DFT results

reaction Ir(C2H4)2(Cp)* → Ir(cyclo[CCHCHCHCH])(C2H4)2* + H* on Ir(211) precovered with 7.7 NH per nm², surface cell area 1.82 nm² by rev-vdW-DF2 → C-H bond length in the transition state (breaking bond) 1.35 angstrom, transition-state imaginary-mode wavenumber with immobile slab atoms, sign dropped 383 cm⁻¹, Bader charge on the adsorbate in the transition state (net) -0.04 e, E_ZPE(TS) − E_ZPE(IS) -0.10 eV
elementary step CHCHCHC* + O* → CCHCHC* + OH* on Rh(100) by rev-vdW-DF2 → C-H bond length in the transition state (breaking bond) 1.35 angstrom, length of the forming H-O bond in the transition state 1.34 angstrom, transition-state imaginary-mode wavenumber with immobile slab atoms, sign dropped 1559 cm⁻¹, Bader charge on the adsorbate in the transition state (net) -1.17 e, E_ZPE(TS) − E_ZPE(IS) -0.11 eV